Calculated properties

crystal & system & theory & remark & reaction energy from the most strongly bound state found to the separated products [eV] \\
\hline
5-fold site on the GaF3(01-12) surface & ligand transfer F* + AlCl(CH3)2 → Cl* + AlF(CH3)2, which hands Cl to a top Ga atom (originally bonded to 5 F), cell area 2.01 nm² & RPBE//r2SCAN+rVV10 & not checked against measurements; the ligand ends on another atom & 1.36 \\